Simulation summary

In4Al2N3Sb3 [P3m1]
functional: PET-OMat-S (machine-learned potential)
mean atomic volume: 21.1 Å³/atom